DFT results

## melt-quenched amorphous InGaZnO₄ (quench rate 270 K/ps), Zn atom (bonded to 5 O; 3.55 Å from the defect) at interstitial H (charge +1; as a hydroxyl; nearest metals Ga at 2.3 Å, In at 2.5 Å, Ga at 2.5 Å, Zn at 2.6 Å and Ga at 2.7 Å)
LAK on r2SCAN geometries results
remark: such values missed their lab check; a learned potential made the glass; the sign means little, as η is near 1
quadrupole coupling C_Q of ⁶⁷Zn: -19.2 MHz